Calculations on Be6S5Te in Cm, monoclinic with DFT (PBEsol) yield a bulk elastic modulus of 88 GPa.
Calculations on beta-germanium nitride in P63/m, hexagonal with PET-OMAD-S (machine-learned potential) yield a bulk elastic modulus of 184 GPa. Experimentally, it has a bulk modulus of 218 GPa (β).
Calculations on GeP2Si in Cm, monoclinic with PET-MAD-S 1.6 (machine-learned potential) yield a bulk elastic modulus of 89 GPa.
Calculations on AuLuPt3Zr in Cm, monoclinic with SevenNet-l3i5 (machine-learned potential) yield a bulk elastic modulus of 149 GPa.
With PET-MAD-S 1.6 (machine-learned potential), we obtain for SeTe4Zn5 in R3m, rhombohedral a bulk elastic modulus of 49 GPa.
Calculations on chalcopyrite cadmium silicon arsenide with DFT (PBEsol) yield a bulk elastic modulus of 67 GPa.
With rigid-ion Morse (force field), we obtain for BaO6SrTiZr in Pmm2, orthorhombic (remark: doubtful) a bulk elastic modulus of 172 GPa.
With MACE-MPA-0 (machine-learned potential), we obtain for La3Nb2O16Ta2Y in C2, monoclinic a bulk elastic modulus of 121 GPa.
With EAM (force field), we obtain for Ta2WMo in Immm a bulk elastic modulus of 234 GPa.
With DFT (PBEsol), we obtain for CdZn5S3Se3 in P3m1 a bulk elastic modulus of 68 GPa.
Calculations on cubic CaF3Rb with DFT (PBE) yield a bulk elastic modulus of 47 GPa. Measurements on it find a bulk modulus of 50.33 GPa (cubic perovskite, 298 K, adiabatic, from single-crystal elastic constants, ultrasonic pulse).
With r2SCAN meta-GGA, we obtain for Nb2O8TaW in Cmm2, orthorhombic a bulk elastic modulus of 246 GPa.
With PET-OMAD-S (machine-learned potential), we obtain for Ta12SnGeSi2 in Fm-3 a bulk elastic modulus of 187 GPa.
Calculations on Al2CHf6N in C2/m, monoclinic with DFT (PBEsol) yield a bulk elastic modulus of 155 GPa.
With PET-MAD-S 1.6+D3(BJ) (machine-learned potential), we obtain for F4LaRb in R-3m, rhombohedral a bulk elastic modulus of 49 GPa.
Calculations on Pb3CdTe4 in C2/m with PET-OMat-S (machine-learned potential) yield a bulk elastic modulus of 39 GPa.
With PET-MAD-S 1.6 (machine-learned potential), we obtain for WMo3N4 in P-6m2 a bulk elastic modulus of 275 GPa.
With DFT (PBE), we obtain for Ge2SiSn3 in P3m1, trigonal a bulk elastic modulus of 47 GPa.
With PET-OMat-S (machine-learned potential), we obtain for GaIn2N3 in Cmc21, orthorhombic a bulk elastic modulus of 130 GPa.
Calculations on GeMgO4Zn in Imma, orthorhombic with MACE-MPA-0 (machine-learned potential) yield a bulk elastic modulus of 145 GPa.
With PET-OMAD-S (machine-learned potential), we obtain for Ba3CaK2Sr2 in R3m, rhombohedral a bulk elastic modulus of 8 GPa.
Calculations on BaBi4Hf2Pt4Sr in R3m, rhombohedral with PET-MAD-S 1.6 (machine-learned potential) yield a bulk elastic modulus of 66 GPa.
With PET-OMat-S (machine-learned potential), we obtain for O8W3Zr in P1, triclinic (remark: doubtful: it relaxed to a cell whose proportions differ from the given one's by over 8%) a bulk elastic modulus of 216 GPa.
Calculations on InAlS3 in R32 with PET-MAD-S 1.6 (machine-learned potential) yield a bulk elastic modulus of 92 GPa.
With MACE-MPA-0 (machine-learned potential), we obtain for AlO6ScY2 in R3, rhombohedral a bulk elastic modulus of 138 GPa.
With DFT (PBEsol), we obtain for AgPt in P4/mmm, tetragonal a bulk elastic modulus of 191 GPa.
Calculations on Co2NiPt3 in C2/m, monoclinic with SevenNet-0 (machine-learned potential) yield a bulk elastic modulus of 228 GPa.
With rigid-ion Morse (force field), we obtain for Ge2MgO6Zn in R3, rhombohedral a bulk elastic modulus of 189 GPa.
With PET-OMAD-S (machine-learned potential), we obtain for Hf3MoN6Ti2 in Pm, monoclinic a bulk elastic modulus of 264 GPa.
With PET-OMat-S (machine-learned potential), we obtain for HfN5Ti2Zr2 in C2/m, monoclinic a bulk elastic modulus of 238 GPa.
With DFT (PBEsol), we obtain for AlGaIn2O6 in P-6m2, hexagonal a bulk elastic modulus of 192 GPa.
With PET-OMat-S+D3(BJ) (machine-learned potential), we obtain for AlGa2InS6 in R3, rhombohedral a bulk elastic modulus of 88 GPa.